According to CCSD(T)//ωB97X-D3(BJ), the gas-phase dissociative ionization e⁻ + Ni(CO)2(CNMe) → Ni(CO)(CNMe)⁺ + CO + 2 e⁻ (CNMe: methyl isocyanide) (remark: not checked against measurements; some of this molecule's thresholds have a large triples correction) has a thermodynamic threshold (T = 0 K) of 8.17 eV.